{"compound": "initially bare rutile SnO₂(110) surface at HF coverage of 7.0 nm⁻²", "system": "surface unit cell of 1.29 nm²", "method": "r²SCAN+rVV10", "remark": "from a provisional projection; sensitive to the slab's thickness", "mean ICOHP of the intact Sn–O back bonds before modification, for surface Sn bonded to 1 F of the added atoms [eV]": -5.00, "mean ICOHP of the intact Sn–O back bonds after modification, for surface Sn bonded to 1 added F [eV]": -4.61}